First-principles data

Formula, Space group, Case, Functional, Remark, Result
V0.75Cr0.25B2, "P6/mmm, hexagonal", randomly mixed alloy, DFT-r2SCAN, -, mean magnitude of ms(Cr) inside atomic spheres 1.93 Bohr magnetons; mean magnitude of ms(V) inside atomic spheres 0.13 Bohr magnetons
LuV0.625Ni0.375O3, "Pnma, orthorhombic", randomly mixed alloy, r2SCAN+U, -, mean magnitude of ms(V) inside atomic spheres 1.10 Bohr magnetons; mean magnitude of ms(Ni) inside atomic spheres 1.67 Bohr magnetons
CaV0.25Al1.75O4, "Pnma, orthorhombic", randomly mixed alloy, r2SCAN+U, -, mean magnitude of ms(V) inside atomic spheres 1.50 Bohr magnetons
Co0.254Al0.746, "Fm-3m, cubic", randomly mixed alloy, DFT-r2SCAN, "The cell didn't keep the structure that is given, since its atoms moved up to 2.0 Å from their sites and it was strained by 9%, so its values are those of a distorted form", mean magnitude of ms(Co) inside atomic spheres 0.33 Bohr magnetons
Gd1.75Bi0.25Sn2O7, "Fd-3m, cubic", randomly mixed alloy, DFT-r2SCAN, -, mean magnitude of ms(Gd) inside atomic spheres 6.85 Bohr magnetons
V3Si0.75Sn0.25, "Pm-3n, cubic", randomly mixed alloy, DFT-r2SCAN, -, mean magnitude of ms(V) inside atomic spheres 0.10 Bohr magnetons
V0.75Rh0.25O2, Pmma, random alloy, r2SCAN+U, "The cell didn't keep the structure that is given, since the atoms of one kind of site moved 0.17 Å together, so its values are those of a distorted form", mean magnitude of ms(Rh) inside atomic spheres 0.25 Bohr magnetons; mean magnitude of ms(V) inside atomic spheres 0.71 Bohr magnetons
Co1.5Ru0.5MnSn, Fm-3m, random alloy, DFT-r2SCAN, -, mean magnitude of ms(Co) inside atomic spheres 1.15 Bohr magnetons; mean magnitude of ms(Ru) inside atomic spheres 0.26 Bohr magnetons; mean magnitude of ms(Mn) inside atomic spheres 3.45 Bohr magnetons
In0.875V0.125N, P63mc, random alloy, DFT-r2SCAN, -, mean magnitude of ms(V) inside atomic spheres 1.31 Bohr magnetons
GdV0.5Ga0.5O3, "Pnma, orthorhombic", randomly mixed alloy, r2SCAN+U, -, mean magnitude of ms(Gd) inside atomic spheres 6.85 Bohr magnetons; mean magnitude of ms(V) inside atomic spheres 1.50 Bohr magnetons
Zn0.875Cu0.125O, "P63mc, hexagonal", randomly mixed alloy, DFT-r2SCAN, -, mean magnitude of ms(Cu) inside atomic spheres 0.64 Bohr magnetons
Al0.25Mn0.75B2, "P6/mmm, hexagonal", randomly mixed alloy, DFT-r2SCAN, -, mean magnitude of ms(Mn) inside atomic spheres 3.03 Bohr magnetons
Sr2V0.75Cr0.25O4, "I4/mmm, tetragonal", randomly mixed alloy, r2SCAN+U, -, mean magnitude of ms(V) inside atomic spheres 0.51 Bohr magnetons; mean magnitude of ms(Cr) inside atomic spheres 2.29 Bohr magnetons
In0.75Mn0.25N, "P63mc, hexagonal", randomly mixed alloy, DFT-r2SCAN, -, mean magnitude of ms(Mn) inside atomic spheres 3.16 Bohr magnetons
Zr0.938Co0.062O2, "P21/c, monoclinic", randomly mixed alloy, DFT-r2SCAN, -, mean magnitude of ms(Co) inside atomic spheres 0.79 Bohr magnetons
Zn0.25Fe0.75Cr2O4, "Fd-3m, cubic", randomly mixed alloy, r2SCAN+U, -, mean magnitude of ms(Fe) inside atomic spheres 3.32 Bohr magnetons; mean magnitude of ms(Cr) inside atomic spheres 2.46 Bohr magnetons